DFT (PBEsol) run on iridium in Fm-3m, No. 225, adsorbed F* on the (111) facet, unreconstructed, with the B step (close-packed, with a triangular microfacet), on the vicinal (332) surface with terraces 12.5 Å wide, one F per 8.1 Å of step, with F at the step, bonded to 1 Ir of the step's edge (remark: converged only to about 0.04 eV) finished: work function minus that of the bare surface = 0.44 eV
DFT (PBEsol) run on copper in Fm-3m, No. 225, Mg solute atom at the (111) surface, unreconstructed, with the A step (close-packed, with a square microfacet), on the vicinal (557) surface with terraces 12.4 Å wide, one Mg per 7.6 Å of step, with Mg attached to the step as an adatom (remark: converged only to about 0.04 eV) finished: work function minus that of the bare surface = -0.41 eV
DFT (PBEsol) run on tungsten in Im-3m, No. 229, Si solute atom at the (110) surface, unreconstructed, with the step along [1-11], on the vicinal (5 4 -1) surface with terraces 11.6 Å wide, one Si per 8.2 Å of step, with Si as an adatom on the terrace (remark: converged only to about 0.04 eV) finished: work function minus that of the bare surface = 0.01 eV
DFT (PBEsol) run on rhodium in Fm-3m, No. 225, W solute atom at the (111) surface, unreconstructed, with the B step (close-packed, with a triangular microfacet), on the vicinal (332) surface with terraces 12.3 Å wide, one W per 8.0 Å of step, with W as an adatom on the terrace, in an hcp hollow (remark: converged only to about 0.04 eV) finished: work function minus that of the bare surface = -0.58 eV